Computed values

r2SCAN+SOC predicts that Ti4CoSn in P4/mcc has a density of electronic states g(E) within roughly 0.4 eV on either side of the Fermi level of 1.194 states/eV per atom.

hybrid DFT (HSE06) gives a ZrNbCGe(11-20) slab in P-3m1, #164 (4.9 Å thick film) a calculated energy band gap of 0.00 eV.

AM05 gives Pt substituting for Ni in HfNbNiGe2 in C2/m (1 in 6) a density of electronic states g(E) within roughly 0.4 eV on either side of the Fermi level of 0.501 states/eV per atom.

MACE-MPA-0 (machine-learned potential) predicts that an ordered Sr0.5Ca0.5Te2(100) slab in P4/nbm, #125 (6.8 Å thick film) has a surface energy γ of 0.34 J/m^2.

r2SCAN+rVV10 predicts that a manganese dopant on a ruthenium site (MnRu) in ruthenium(III) iodide in P6_3/mcm, #193 (substituted fraction x = 1/6) has an a-axis lattice constant of 6.935 Å, a c of 6.384 Å, a mean dopant-site bond length (CN = 6) of 2.784 Å and an atomic volume change ΔΩ/Ω_0 of 2.783 %.

hybrid DFT (HSE06) gives a gold dopant on a platinum site (AuPt) in L12 PtCu3 (substituted fraction x = 1/8) a density of electronic states g(E) within roughly 0.4 eV on either side of the Fermi level of 0.226 states/eV per atom.

DFT (r2SCAN) predicts that Mo substituting for Ru in Ba3CaRu2O9 in P63/mmc (1 in 4) (remark: not the ground state) has a M_tot per cell of 6 Bohr magnetons and a largest local spin magnetic moment μ_spin of 1.274 Bohr magnetons.

r2SCAN+D3(BJ) predicts that a neutral Ga-on-Mg antisite (next to 8 Mg and 4 Sn) in Mg6GaSn in P4/mmm (32-atom cell, from the pure elements) has a defect formation energy of 0.25 eV.

DFT (PBEsol) predicts that a Cs4PtO4(100) slab in I4/m, #87 (8.5 Å thick film) has a work function Φ of 1.79 eV.

hybrid DFT (HSE06) gives a slab model of the (0001) surface of TaRh3 (about 11 Å thick, with cobalt in place of the outermost rhodium) a work function Φ of 4.88 eV.

DFT (r2SCAN) predicts that a neutral indium vacancy (VIn) (site 2 of 5) in In5GaP3As3 in Pm, #6 (supercell of 24 atoms) has a mean outward displacement of first-shell atoms from the defect site of -0.238 Å and a maximum host-atom displacement of 0.327 Å.

MVS predicts that a neutral ruthenium self-interstitial (Ru_i) in CaRuB in P4/nmm, #129 (supercell of 24 atoms) has a density of electronic states g(E) within roughly 0.4 eV on either side of the Fermi level of 0.535 states/eV per atom.

MS0 predicts that Co3Ni2Cu5 in P3m1, #156 has a density of electronic states g(E) within roughly 0.4 eV on either side of the Fermi level of 0.594 states/eV per atom, a spin polarisation of the electronic states near the Fermi level of -42.53 % and a largest local spin magnetic moment μ_spin of 1.930 Bohr magnetons.

r2SCAN+rVV10 predicts that RuO2 in C2/m has a density of electronic states g(E) within roughly 0.4 eV on either side of the Fermi level of 0.592 states/eV per atom.

DFT (PBEsol) predicts that Mg9Zr3Zn2Cu22 in P31m, #157 (distant dopant pair) has a density of electronic states g(E) within roughly 0.4 eV on either side of the Fermi level of 0.410 states/eV per atom and a pair binding energy (negative = bound) of 0.003 eV.

DFT (PBEsol) predicts that TiBi4 in C2/c (remark: doubtful: it relaxed to a cell whose proportions differ from the given one's by over 8%) has a lowest optical phonon frequency at Γ (imaginary shown as negative) of 28.42 cm⁻¹.

rev-vdW-DF2 gives SrGe2IBr5 in Cm a mixing enthalpy with respect to C2/m SrGe2Br6 and C2/m SrGe2I6 of 0.280 meV per atom.

hybrid DFT (HSE06) predicts that a neutral Si vacancy in LaPd2Al4Si in P4/nmm (32-atom cell) has a density of electronic states g(E) within roughly 0.4 eV on either side of the Fermi level of 0.308 states/eV per atom.

DFT (r2SCAN) gives a 2D slab of HfSSe in C2/c, #15 (1 ML) an electron affinity χ of 4.98 eV.

DFT (PBEsol) gives a Ru2CoAg(11-20) slab in P3m1, #156 (8.1 Å thick film) a surface energy γ of 2.56 J/m^2.

DFT (PBEsol) gives PrNiGe2 in Cmcm, #63 a ΔE_f of -0.75 eV/atom.

DFT (PBEsol) gives Ta4Nb in I4/m a calculated energy band gap of 0.00 eV.

DFT (PBEsol) gives a Mg3Y3AuCu2(10-10) slab in P-62m, #189 (6.4 Å thick film) a work function Φ of 3.04 eV.

DFT (r2SCAN) predicts that Ti2Si3C5 in Cm, #8 has an average bond length from Ti to its 4 closest atoms of 2.030 Å.

DFT (r2SCAN) predicts that an In5AlAs6(10-10) slab in P31m, #157 (19.1 Å thick film) has an electron affinity χ of 4.16 eV.

hybrid DFT (HSE06) predicts that an In2GaAs2Sb(100) slab in I-4m2, #119 (8.6 Å thick film) (remark: doubtful: it includes the strain energy of another functional's geometry) has a surface energy γ of 0.46 J/m^2.

DFT (LDA) predicts that the (110) surface of Ti3Te4 in C2/m (10.7 Å film) has a work function Φ of 4.60 eV.

DFT (PBEsol) predicts that a neutral copper vacancy (VCu) (site 1 of 3) in Ba2Cu4GeSb3 in P-4m2, #115 (30-atom cell, μ_i = μ_i(pure element)) has a defect formation energy of 0.37 eV.

DFT (PBEsol) gives the (001) surface of W4AlSe8 in F-43m (5.1 Å film) a calculated energy band gap of 0.00 eV.

DFT (PBEsol) predicts that HgZn2S2Se in P3m1, #156 has a lowest optical phonon frequency at Γ (imaginary shown as negative) of 31.69 cm⁻¹.

MACE-MPA-0 (machine-learned potential) gives Cs3PtO4 in I4/mmm, #139 a second-order elastic constant C44 of 5.91 GPa, a ν_VRH of 0.339, a longitudinal sound velocity v_l (polycrystalline) of 2.958 km s⁻¹, a polycrystalline transverse sound velocity of 1.459 km s⁻¹ and an elastic-constant Debye temperature T_D of 168.1 K.

MACE-MPA-0 (machine-learned potential) predicts that ordered Ga0.2Al0.8As0.4Sb0.6 in Cm, #8 (remark: without LO-TO splitting) has a highest optical phonon frequency at Γ of 315 cm⁻¹.